Calculated properties

HSE06 ΔSCF predicts that an added C atom (bonded to 2 O at 1.25 to 1.30 Å and 1 In at 2.17 Å; 0.4 Å into the amorphous Al2O3 from the interface) at C on O's site with added H (charge +5; 0.7 Å into the amorphous In3GaZn2O8 from the interface) in a stack of amorphous Al2O3 film on amorphous In3GaZn2O8 (remark: atoms' shifts narrowly missed their lab check; one small model of the interface; includes a wider rearrangement of the stack; an unsure alignment; atoms move off their sites) has a core-level C 1s binding energy (on a scale that puts the mean O 1s line of the amorphous Al2O3 at 531 eV, calibrated to one measured line of each element) of 288.54 eV. DD-PBE0 gives Si self-diffusion along the Σ3 (112)[1-10] symmetric tilt grain boundary in diamond-cubic Si (charge 0) (remark: not checked against measurements; not relaxed in its magnetic state) a minimum activation energy over directions, referenced to bulk diffusion of -1.41 eV. LAK ΔSCF on r2SCAN geometries gives a Ti atom (bonded to 2 C at 2.02 Å, 1 F at 2.14 Å and 2 Al at 2.77 to 2.88 Å; bonded to the added F; 2.1 Å into the electrode from the electrode's other outer plane) at interstitial F (4.1 Å into the electrode from the electrode's outer plane) in a stack of Ti3AlC(001)/m-HfO2(001)/Ti3AlC(001) stack (remark: atoms' shifts narrowly missed their lab check; one small model of the interface; the stack's own moments are left out) a Ti 2p core-level shift (CLS) referenced to the same atom in the defect-free cell of 0.24 eV. HSE06-D3(BJ)//r2SCAN+rVV10 with a CCSD(T) cluster correction predicts that the etch step (*O)SiF3 + H2O(g) → *OH + SiF3(OH)(g) (H2O breaking the last Si-O back bond; once the site has reacted with 3 HF) on bare α-quartz SiO2(0001), closed by siloxane bridges (1.44 nm² cell) (remark: not checked against measurements) has a ΔE_ads prior to reaction (< 0 when bound) of -0.55 eV, an E(separated products) − E(separated reactants) of 0.23 eV, a relative energy of the adsorbed product state (separated reactants = 0) of -0.39 eV and a desorption energy of the gas-phase product of 0.63 eV. PBEsol on HSE06 geometries predicts that the Vac_{O}-Al_{Si} complex in zircon (ZrSiO4) (charge 0, spin 1/2, about Cs symmetry, nucleus: Zr with 8 O at 2.12 to 2.28 Å, 3.63 Å from the atom with the most spin) (remark: the isotropic part lacks core polarization) has a ⁹¹Zr dipolar hyperfine term T (A∥ = a_iso + 2T) of -1.80 MHz. RPBE//r2SCAN+rVV10 gives the ligand transfer F* + Si(CH3)3(NMe2) → NMe2* + SiF(CH3)3, which hands NMe2 to a top Ga atom (originally bonded to 3 F and 2 O) on fluorinated β-Ga2O3(010) with 11.6 F/nm² (cell area 1.37 nm²) (remark: not checked against measurements; the surface is metastable, as it has a lower form) a ΔE_ads before reaction (negative if bound) of -0.05 eV, an E_rxn, isolated reactants to isolated products of -1.12 eV and a reaction energy with products still adsorbed, relative to the separated reactants of 0.39 eV. r2SCAN ΔSCF predicts that an O atom (neighbours In at 2.08 Å (which has 5 O), Zn at 2.11 Å (4 O), In at 2.20 Å (5 O), In at 2.36 Å (6 O); 2.85 Å from the defect) at an O vacancy (charge 0; the missing O was bonded to 2 In and 1 Zn; nearest metals Zn at 1.7 Å, In at 2.1 Å, In at 2.5 Å, Zn at 2.7 Å and In at 3.0 Å) in In-Zn-O in the amorphous phase (In:Zn at. ratio 5:1) (remark: not checked against measurements; a learned potential made the glass; it may ionize in a larger cell) has a XPS chemical shift ΔEb of the O 1s level relative to its mean in the defect-free film of 0.25 eV. PBEsol on r2SCAN geometries gives dissolved Na in TaN [P-62m] (rich limits set by the pure elements or spontaneous vacancies, ignoring other compounds) (remark: the same calculation in r2SCAN missed its lab check; may not be converged with the cell's size; this route is in doubt) an equilibrium Ea for Ta-vacancy-assisted diffusion from the ground-state site, Ta-rich of 7.56 eV and an equilibrium activation energy Q for diffusion via Ta vacancies in the N-rich limit, measured from its lowest-energy site of 4.87 eV. harmonic transition-state theory on optB88-vdW//rev-vdW-DF2 gives the reaction Zr(CH3)F3* + H* → ZrF3* + CH4* on Al-terminated D023-ZrAl3(110) (remark: the same calculation in rev-vdW-DF2 missed its lab check on barriers; the saddle is only one stage's, and another may be higher; DFT didn't follow the whole path) a common logarithm of the rate constant of the forward reaction in s⁻¹ per site, at 200 °C and unit coverages of 3.7, a common logarithm of the rate constant of the forward reaction in s⁻¹ per site, at 300 °C and unit coverages of 5.5, a common logarithm of the rate constant of the forward reaction in s⁻¹ per site, at 400 °C and unit coverages of 6.7 and a common logarithm of the rate constant of the back reaction in s⁻¹ per site, at 300 °C and unit coverages of 6.9. ωB97M-V//ωB97X-D3(BJ) gives the gas-phase protolysis Nb(CH3O)Cl4 + CH3OH → Nb(CH3O)2Cl3 + HCl (remark: this method missed its lab check on activation energies) a ΔH‡(298 K) relative to separated reactants on the singlet surface of -11.4 kJ mol⁻¹. ωB97X-D3(BJ) gives GaF3 + CH3CH2OH → Ga(CH3CH2O)F2 + HF (gas-phase protonolysis) a length of the newly formed Ga–O bond in the first product of 1.75 Å, a Ga–O Mayer bond order in the first product (new bond) of 1.17, a charge on Ga in the first product from Hirshfeld population analysis of 0.76 e, a new H–F bond length in the second product of 0.93 Å and a BO_Mayer(H–F) of the new bond in product 2 of 0.97. r2SCAN ΔSCF on r2SCAN+rVV10 geometries predicts that a Ta atom (in C16H40N4Ta, which has no bond to the surface; bonded to 4 N) of reacted Ta(NtBu)(NEt2)3 (turned into C16H40N4Ta (with H from the slab, with no bond to the surface)) on Ru(0001) with 1 ML of H in fcc sites (at a coverage of 0.63/nm²) (remark: its lab check passed, but had no case like this; its calibration, in a metal, may not carry over; other products may be lower; a charge-transfer final state, so the main line may lie higher; less sure for a transition metal in a compound) has a Ta 4f7/2 BE (vs. EF, one-point calibration to experiment) of 24.90 eV. HISS predicts that the Vac_{As}-Si_{As} complex in GaAs (gallium arsenide) (overall spin moment 0 μB when the defect charge is +2, 1 μB when it is +1) (remark: one charge is never the lowest (negative U); such values missed their lab check) has an E_rel (q = +2, from the q = +1 geometry) of 0.59 eV, a Huang–Rhys factor for lattice relaxation after the charge-state change +1 → +2, evaluated in charge state +2 of 43, an energy of the effective phonon mode at charge +2, 1D configuration coordinate for the +2/+1 transition of 14 meV, an E_rel (q = +1, from the q = +2 geometry) of 0.34 eV, a Huang–Rhys factor for lattice relaxation after the charge-state change +2 → +1, evaluated in charge state +1 of 27 and an energy of the effective phonon mode at charge +1, 1D configuration coordinate for the +2/+1 transition of 12 meV. rev-vdW-DF2 predicts that the reaction CHCCH* → CHC* + CH* on Ni/Si-terminated NiSi(111) precovered with 13.0 O per nm² (1.16 nm² cell) (remark: this method missed its lab check on clean surfaces' barriers; the layer has a lower arrangement that the search missed; the barrier may be too high, as the path starts above the reactants' lowest state; the surface itself rearranges; counts from the reactant's rearranged layer; the top may be too high, as its layer is in a higher form than the reactant's; may include a further rebuilding of the surface) has a TS energy shift, covered minus clean surface, gas-referenced of 0.44 eV. PBEsol on r2SCAN geometries gives Ag migration by the interstitial mechanism in Ta [P42/mnm] (remark: the same calculation in r2SCAN missed its lab check; a lower path may be missing) a maximum saddle-point energy along the path, referenced to the guest atom on a substitutional site of 4.63 eV. harmonic transition-state theory on optB88-vdW//rev-vdW-DF2 predicts that MoO2Cl2* dissociation to MoO2Cl* + Cl* on O/Mo(110) with 10.7 O atoms/nm² (A = 1.12 nm²) (remark: the same calculation in rev-vdW-DF2 missed its lab check on clean surfaces' barriers; the layer rearranges into a higher form than its reference, and a lower one may exist; an adsorbed state may be short-lived; it may split as it lands; the layer has a lower arrangement that the search missed; the saddle has no imaginary mode on a rigid slab; DFT didn't follow the whole path; may be too fast, as any rise to the separated fragments isn't counted) has a log10 of the forward rate coefficient in s⁻¹ at 200 °C of 11.3, a log10 of the forward rate coefficient in s⁻¹ at 300 °C of 11.5 and a log10 of the forward rate coefficient in s⁻¹ at 400 °C of 11.6. HSE06 predicts that the S_{P}-S_{P} complex in GaP (gallium phosphide) (charge +1, spin 1/2, about C2v symmetry, nucleus: S with 4 Ga at 2.38 to 2.53 Å, part of the defect, 2.53 Å from the atom with the most spin, mean of 2 alike) (remark: this charge is never the stable one) has a ³³S NQCC of 6.29 MHz, a η of 0.04, a N↑ − N↓ in the atom's Voronoi cell of 0.105 electrons, an integrated s spin density inside the atomic PAW sphere of 0.022 electrons, an atomic p spin population ρp (PAW sphere) of 0.040 electrons and a d-orbital spin population in the atom's PAW sphere of 0.006 electrons. r2SCAN+rVV10 predicts that an ordinary near-interfacial Si-Si bond in atomistic model 3 of SiO2 on a Si(001) substrate (1.6 Å into the Si from interface 1, total charge 0, reaction: Si-Si + NH3 → Si-NH2 + H-Si) (remark: one path at one site in one model; not checked against measurements) has a ΔE_rxn of 1.07 eV. r²SCAN gives substitutional Sc on the Si site at the C core of the basal 90° Shockley partial dislocation in hexagonal SiC (silicon carbide) [P63mc, no. 186] (4H polytype, Burgers vector 1/3⟨1-100⟩, line along ⟨11-20⟩, glide plane (0001), core structure: glide set, with the single-period reconstruction, one defect per 12.3 Å of line) (remark: this method missed its lab check in Si) a defect–dislocation interaction energy at defect charge q = -1, with attraction counted as positive of 1.17 eV and a defect–dislocation interaction energy at defect charge q = 0, with attraction counted as positive of 1.92 eV. LAK ΔSCF on r2SCAN geometries predicts that the nearest metal to an H on metal at interstitial H (charge -1) in non-crystalline In–Ga–Zn oxide with [In]:[Ga]:[Zn] = 1:2:1 (remark: not checked against measurements; a learned potential made the glass; some sites include a lasting rearrangement of the glass; most sites probably have a lower form) has a 1σ spread of the In 3d core-level binding-energy shift over 4 sites where that atom is In of 0.31 eV. r2SCAN+rVV10 predicts that the reaction Ti(NMe2)4 → Ti(NMe2)3* + NMe2* (dissociative adsorption) on adsorbate-free Ge(100) reconstructed p(2×2) with buckled dimers (surface supercell of 1.28 nm²) (remark: not checked against measurements; a more strongly bound state lies off this path) has an adsorption energy of the reactant before it reacts (negative values mean binding) of -1.82 eV. r2SCAN ΔSCF on r2SCAN+rVV10 geometries predicts that a C atom (bonded to 3 C and Ru; one of 2 alike) of intact adsorbed Ru(EtCp)2 on hydroxylated monoclinic ZrO2(-111), with 4.5 bridging OH per nm² (coverage 0.75 per nm²) (remark: not checked against measurements) has a core-level C 1s binding-energy shift (relative to C bonded to 3 C and Ru in gaseous Ru(EtCp)2) of -0.38 eV, an initial-state part of the C 1s shift (relative to C bonded to 3 C and Ru in gaseous Ru(EtCp)2) of 0.44 eV and a final-state (screening) part of the C 1s shift (relative to C bonded to 3 C and Ru in gaseous Ru(EtCp)2) of -0.82 eV. HSE06 gives H-decorated C_Si near the interface of SiO2 on 4H-SiC(11-20) (interface 1, 6.8 Å inside the 4H-SiC) (remark: one site in one model; not checked against measurements) a dissociation energy for release of a free H atom, defect charge q = 0 in both initial and final states of 1.63 eV, a H binding energy Eb (vs. free atom, positive = bound, EF at the 4H-SiC VBM) of 3.09 eV, a H binding energy relative to the gas-phase atom (positive when bound, EF midway between the VBM and CBM of 4H-SiC) of 1.63 eV and a H binding energy Eb (free-atom reference, positive if bound, EF at the 4H-SiC CBM) of 2.17 eV. rev-vdW-DF2 gives atomic H adsorbed on Rh(211) precovered with 9.4 CO per nm² (1.07 nm² cell) (remark: this method missed its lab check on clean surfaces) a reaction energy of formation from gaseous H2 of -0.32 eV and an adsorption energy relative to that on the clean surface (positive = destabilized) of 0.24 eV. r2SCAN+rVV10 gives a C atom (in C4H10Ga; bonded to 3 H and C; one of 2 alike) of reacted GaEt3 (split into C4H10Ga (on Al and N) and C2H5 (on Al)) on bare, unpassivated (10-10) AlN (at a coverage of 1.08/nm²) (remark: other products may be lower) a smallest bond length d(C–H) of 1.09 Å, a longest C–H bond length of 1.11 Å, a length of the C–C bond of 1.53 Å and a Δz above the uppermost heavy atom of the adsorbate-free surface of 2.4 Å. DD-r2SCAN + one-dimensional multiphonon theory with HSE06 coupling predicts that the Vac_{Zn}-In_{Zn} complex in ZnO (zinc oxide) (overall spin moment 2 μB when the defect charge is +1, 1 μB when it is 0) (remark: from an extrapolated curve; such values missed their lab check badly, and real capture can be far faster) has a direct multiphonon hole capture cross-section at 300 K, charge state 0 of 1.7e-14 cm². DD-PBE0 on HSE06 geometries gives the Cu_{i}-Mg_{Al} complex in alpha-alumina [R-3c, no. 167] (charge -1, spin 1/2, about C3 symmetry, nucleus: O with 3 Al at 1.79 to 1.85 Å and 1 Mg at 2.20 Å, 1.79 Å from the atom with the most spin, mean of 3 alike) (remark: this charge is never the stable one) an isotropic hyperfine parameter a for ¹⁷O of -29.9 MHz, an anisotropic ¹⁷O hyperfine coupling constant b (A∥ = a + 2b) of -2.81 MHz, a ¹⁷O quadrupole coupling constant of 2.85 MHz and a N↑ − N↓ in the atom's Voronoi cell of 0.018 electrons. transition-state theory on RPBE with r2SCAN+rVV10's prefactor predicts that a single B atom adsorbed on Al(110) (remark: the same calculation in r2SCAN+rVV10 missed its lab check on barriers; the prefactor is assumed, and may be tenfold off) has a surface-diffusion hop rate per path, lowest-barrier direction, 25 °C of 1200 s⁻¹, a surface-diffusion hop rate per path, lowest-barrier direction, 100 °C of 120000 s⁻¹, a surface-diffusion hop rate per path, lowest-barrier direction, 250 °C of 2.4e+07 s⁻¹ and a surface-diffusion hop rate per path, lowest-barrier direction, 400 °C of 4.4e+08 s⁻¹. LC-ωPBE-D3(BJ)/SMD//B3LYP-D4 gives Ge–H cleavage of GeH(GeH3)2-H by NH2O⁻ (germanium cluster model, aqueous) (extra explicit waters: 3, etchant: 1 M, mechanism: associative) (remark: this method missed its lab check) a ΔG of the reactant complex vs. separated reactants (25 °C) of 18.9 kJ mol⁻¹, a G_rel of the intermediate (adduct, 25 °C, separated reactants as reference) of 74.9 kJ mol⁻¹, a Gibbs energy ΔG of the second TS (germanium–hydrogen bond cleavage and 2 hydrogen transfers) relative to the separate reactants at 25 °C of 125.3 kJ mol⁻¹ and a Gibbs free energy change from the separated reactants to the product complex at 25 °C of 35.7 kJ mol⁻¹. r2SCAN molecular dynamics gives the recoil ejection of TiO from the surface of bare TiN(100) modified by 2:1 O-for-N replacement (5.6/nm²) (kick along the outward normal to the group TiO as a whole with ligands that it shared with its neighbours, which has 1 Ti-N, 3 Ti-O and 1 O-Ti bonds to the surface and whose Ti is outermost, 0.71 nm² cell at 0 K, one trajectory after a recoil of 13.4 eV) a normal kinetic energy of TiO at 8.54 fs of 11.32 eV, a normal kinetic energy of TiO at 18.08 fs of 8.79 eV, a normal kinetic energy of TiO at 28.88 fs of 6.69 eV, a normal kinetic energy of TiO at 39.78 fs of 5.10 eV, a normal kinetic energy of TiO at 53.32 fs of 3.60 eV and a normal kinetic energy of TiO at 69.94 fs of 2.32 eV. PBEsol on r2SCAN geometries predicts that Bi_{Ni} in trigonal Al3Ni2 [P-3m1, no. 164] (remark: not checked against measurements) has a heat of solution of bismuth (references: bulk Bi and bulk Ni) of 4.51 eV. r²SCAN gives Zr on Si's site near the interface of Hf0.5Zr0.5O2/SiO2 on Si(001) (0.4 Å into the amorphous SiO2 from interface 3, the second interface of SiO2 with Hf0.5Zr0.5O2, at a site bonded to 4 O, Fermi level at the VBM of Si, against hcp Zr and Si) (remark: one site in one model; not checked against measurements) a formation energy of the defect with charge q = 0 of -1.04 eV.